compound & space group & system & functional & remark & result \\
\hline
zinc-blende SZn & - & Nb substitutional on Zn & r²SCAN with HSE06 band edges & less sure for a partly filled d or f shell; an unsure finite-size correction; the host's gap may be too narrow & transition level above valence band (+3/+2) 0.35 eV; transition level below conduction band (+3/+2) 3.03 eV \\
S3SeZn4 & #215 & Sb substitutional on S, alloy with an ordered atomic arrangement & HSE06 & the host's gap may be too narrow; not checked against measurements & transition level above valence band (+1/0) 0.80 eV; transition level below conduction band (+1/0) 2.23 eV; transition level above valence band (0/-1) 1.42 eV; transition level below conduction band (0/-1) 1.62 eV \\
Cd on B's site beside a vacancy of N in free-standing monolayer h-BN & - & - & r²SCAN+rVV10 + SOC & such values missed their lab check & transition level above valence band (+1/0) -0.51 eV; transition level relative to the vacuum level (+1/0) -6.55 eV; transition level above valence band (0/-1) 4.27 eV; transition level relative to the vacuum level (0/-1) -1.77 eV \\
monoclinic HfO2 & #14 & Ca substitutional on Hf neighboring a vacant O site, 3-fold Hf-coordinated O site, mean distance 2.08 Å, total magnetic moment 1 μB for q = +1 and 0 μB for q = 0 & DD-r²SCAN & one charge is never the lowest (negative U) & transition level above valence band (+1/0) 1.06 eV; transition level below conduction band (+1/0) 5.52 eV \\
GaInO4Zn & #10 & Al substitutional on Ga neighboring a Li substitutional on Zn, no cation disorder, net spin moment per supercell 1 μB in charge state 0 and 0 μB in charge state -1 & DD-r²SCAN & the pair isn't bound at some charges & transition level above valence band (0/-1) 1.14 eV; transition level below conduction band (0/-1) 2.94 eV \\
hexagonal La2O3 & P-3m1 & Ge on La's site next to N on O's site, in its lowest form at each charge & r2SCAN & not checked against measurements & transition level above valence band (+2/0) 1.27 eV; pressure coefficient of the transition level's height above the valence band (+2/0) -6 meV/GPa; pressure coefficient of the transition level's depth below the conduction band (+2/0) 7 meV/GPa \\
an adatom of Mn on free-standing monolayer 2H-MoS2 & - & - & r²SCAN+rVV10 & such values missed their lab check & transition level above valence band (+2/+1) -0.41 eV; transition level below conduction band (+2/+1) 2.17 eV; transition level relative to the vacuum level (+2/+1) -6.57 eV; transition level above valence band (+1/0) 1.32 eV; transition level below conduction band (+1/0) 0.45 eV; transition level relative to the vacuum level (+1/0) -4.84 eV \\
monoclinic O2Zr & - & Mg substitutional on Zr, M_tot = 1 μ_B at q = +1, M_tot = 0 μ_B at q = 0 & HSE06 & the same atoms are lower as another defect; the host itself traps this carrier about as well & transition level above valence band (+1/0) 0.70 eV; transition level below conduction band (+1/0) 4.59 eV \\
CuAu-ordered GaAlAs2 & P-4m2 & Ba on Al's site, an ordered alloy & r²SCAN with HSE06 band edges + a polaron self-interaction correction & may be too deep; this method missed its lab check & transition level above valence band (0/-1) 0.88 eV; transition level below conduction band (0/-1) 0.97 eV \\
luzonite-type AlAs4Ga3 & - & Ru substitutional on Ga, alloy with an ordered atomic arrangement & r²SCAN with HSE06 band edges & less sure for a partly filled d or f shell & transition level above valence band (+1/0) 0.79 eV; transition level below conduction band (+1/0) 0.88 eV; transition level above valence band (0/-1) 1.20 eV; transition level below conduction band (0/-1) 0.47 eV \\
zinc-blende GeSi & #216 & P substitutional on Si neighboring a vacant Si site, ordered compound, not a random alloy, M_tot(q = -2) = 1 μB, M_tot(q = -3) = 0 μB & HSE06 & the same atoms are lower as another defect & transition level above valence band (-2/-3) 1.04 eV; transition level below conduction band (-2/-3) 0.05 eV \\
HfO4Zr & #7 & interstitial N atom, spin state with total moment 0 μB for defect charge +5 and 1 μB for defect charge +4, metastable form of the defect at charge +5 & DD-r²SCAN & one charge is never the lowest (negative U); an unsure charge correction; a lower structure may be missing; the host itself traps this carrier about as well & transition level above valence band (+5/+4) 0.46 eV; transition level below conduction band (+5/+4) 5.87 eV \\
β-MoSi2 & P6222 & interstitial P & DD-RSH-CAM & an unsure finite-size correction; a lower state may be missing; a charge may not be stable; this method missed its lab check & transition level above valence band (+1/-1) 0.04 eV; transition level below conduction band (+1/-1) 0.32 eV \\
YAG (Y3Al5O12) & Ia-3d & interstitial Ni & DD-RSH-CAM & a lower state may be missing; less sure for a partly filled d or f shell; the host's gap may be too wide; this method missed its lab check & transition level above valence band (+3/+2) 1.31 eV; transition level below conduction band (+3/+2) 6.77 eV; transition level above valence band (+2/+1) 5.61 eV; transition level below conduction band (+2/+1) 2.46 eV; transition level above valence band (+1/0) 6.87 eV; transition level below conduction band (+1/0) 1.21 eV \\
4H-CSi & #186 & Ga substitutional on Si neighboring a S substitutional on C, lowest formation energy configuration for each q & r2SCAN & its two charges lie on unlike sites or axes; not checked against measurements & transition level above valence band (+1/0) 2.39 eV; pressure coefficient of the transition level's height above the valence band (+1/0) 5 meV/GPa; pressure coefficient of the transition level's depth below the conduction band (+1/0) -3 meV/GPa \\
O3PbZr & #55 & Fe substitutional on Zr & r²SCAN with HSE06 band edges & less sure for a partly filled d or f shell; a charge may not be stable; the host's gap is unsure; this method missed its lab check & transition level above valence band (+1/0) 0.68 eV; transition level below conduction band (+1/0) 3.18 eV; transition level above valence band (0/-1) 0.84 eV; transition level below conduction band (0/-1) 3.01 eV; transition level above valence band (-2/-3) 3.65 eV; transition level below conduction band (-2/-3) 0.21 eV \\
theta-Al2O3 & - & vacant Al site, 4-fold O-coordinated Al site, mean distance 1.77 Å, total magnetic moment 2 μB for q = +1 and 3 μB for q = 0 & r2SCAN & the spin is unsure; one charge would lose its carrier to a band; this method missed its lab check & transition level above valence band (+1/0) -0.38 eV; transition level below conduction band (+1/0) 5.95 eV \\
Al7GaN8 & #8 & K substitutional on Al, ordered compound, not a random alloy, Wyckoff site 2a, 4 × N at d_avg = 1.90 Å & r²SCAN with HSE06 band edges + a polaron self-interaction correction & a lower state may be missing; the host's gap may be too narrow & transition level above valence band (-1/-2) 2.61 eV; transition level below conduction band (-1/-2) 2.62 eV \\
diamond cubic Si & #227 & Au on a lattice site neighboring S on a lattice site, M_tot = 1 μ_B at q = 0, M_tot = 0 μ_B at q = -1 & HSE06 & - & transition level above valence band (0/-1) 0.98 eV; transition level below conduction band (0/-1) 0.16 eV \\
MgSe2Zn & #115 & Al substitutional on Mg, alloy with an ordered atomic arrangement & r²SCAN+rVV10 with HSE06 band edges + a hydrogenic model with r²SCAN's band mass & the host's gap may be too narrow; this method missed its lab check & transition level above valence band (+1/0) 2.90 eV; transition level below conduction band (+1/0) 0.04 eV \\
hafnon (HfO4Si) & - & N substitutional on O, M_tot = 1 μ_B at q = 0, M_tot = 0 μ_B at q = -1 & r2SCAN & this method missed its lab check & transition level above valence band (0/-1) 1.81 eV; transition level below conduction band (0/-1) 4.19 eV \\
AlInP2 & #115 & Co substitutional on Al & r²SCAN with HSE06 band edges & less sure for a partly filled d or f shell; a charge may not be stable; this method missed its lab check & transition level above valence band (-1/-2) 2.17 eV; transition level below conduction band (-1/-2) 0.09 eV \\
interstitial W in amorphous SiO2 & - & mean of per-cell minimum-energy sites & r2SCAN & not checked against measurements; a learned potential made the glass & transition level above valence band (+3/+2) 0.82 eV; transition level above valence band (+2/+1) 1.87 eV; transition level above valence band (+1/0) 3.26 eV \\
cubic AlAs & - & Si substitutional on Al neighboring a vacant As site, lowest formation energy configuration for each q & r2SCAN & not checked against measurements & transition level above valence band (0/-1) 1.33 eV; pressure coefficient of the transition level's height above the valence band (0/-1) -28 meV/GPa; pressure coefficient of the transition level's depth below the conduction band (0/-1) 9 meV/GPa \\
In adatom on freestanding monolayer 1T-PtS2 & - & - & r²SCAN+rVV10 + SOC & depends on the cell's size; such values missed their lab check & transition level above valence band (0/-1) 2.26 eV; transition level below conduction band (0/-1) -0.25 eV; transition level relative to the vacuum level (0/-1) -4.34 eV \\
wurtzite GaN & - & vacant Ga site neighboring an interstitial F atom, M_tot = 2 μ_B at q = 0, M_tot = 1 μ_B at q = -1 & r2SCAN & the same atoms are lower as another defect; the spin is unsure; this method missed its lab check & transition level above valence band (0/-1) 1.12 eV; transition level below conduction band (0/-1) 1.24 eV \\
sphalerite-type CdTe & - & vacant Te site neighboring a vacant Te site, lowest formation energy configuration for each q & HSE06 & the pair may not be bound; not checked against measurements & transition level above valence band (+4/+2) 0.39 eV; pressure coefficient of the transition level's height above the valence band (+4/+2) -187 meV/GPa; pressure coefficient of the transition level's depth below the conduction band (+4/+2) 273 meV/GPa \\
Se-site Si in free-standing 1T-SnSe2 single layer & - & - & r²SCAN+rVV10 + SOC & the same atoms are lower as another defect; such values missed their lab check & transition level above valence band (+2/+1) 0.20 eV; transition level below conduction band (+2/+1) 0.88 eV; transition level relative to the vacuum level (+2/+1) -6.09 eV \\
AlAs4In3 & #215 & Re substitutional on In, alloy with an ordered atomic arrangement & HSE06 & spin-orbit coupling matters here, and is left out; less sure for a partly filled d or f shell & transition level above valence band (+1/0) 0.54 eV; transition level below conduction band (+1/0) 0.50 eV \\
As2Se3 & #12 & interstitial Si atom & r²SCAN+rVV10 with HSE06 band edges & a lower state may be missing; this method missed its lab check & transition level above valence band (+2/0) 0.69 eV; transition level below conduction band (+2/0) 0.37 eV \\
Ge4S3Se & #2 & Er substitutional on Ge, alloy with ordered site occupancy, 2i crystallographic site with 3 adjacent sulfur atoms, 2.44 Å away on average & r²SCAN+rVV10 with HSE06 band edges + a hydrogenic model with r²SCAN's band mass & this method missed its lab check; 4f levels left out & transition level above valence band (+1/0) 1.59 eV; transition level below conduction band (+1/0) 0.03 eV \\
Al7BN8 & #8 & Ce substitutional on Al, ordered compound, not a random alloy, Wyckoff site 4b, 4 × N at d_avg = 1.90 Å & r²SCAN with HSE06 band edges & less sure for a partly filled d or f shell; the carriers may be the host's own; a charge may not be stable; the host's gap may be too narrow; not checked against measurements & transition level above valence band (-1/-2) 4.77 eV; transition level below conduction band (-1/-2) 0.31 eV \\